{"compound": "intermetallic Pt3PdCo4", "space_group": "P4mm", "method": "hybrid DFT (HSE06)", "calculated bandgap [eV]": 0.00}
{"compound": "cadmium mercury oxide (Cd4HgO5)", "space_group": "C2/m", "system": "+3.6% biaxial strain in the (001) plane", "method": "DFT (r2SCAN)", "⟨σ∥⟩ (tension positive) [GPa]": 5.083}
{"compound": "beta-divanadium pentoxide", "space_group": "P21/m", "system": "+3% uniaxial strain along [010], other dimensions held", "method": "rev-vdW-DF2", "remark": "doubtful: the result may have an error that comes from the set-up or the analysis", "me* [mₑ]": 1.14}
{"compound": "Bi5SeS4", "space_group": "Immm", "method": "hybrid DFT (HSE06)", "calculated bandgap [eV]": 0.00}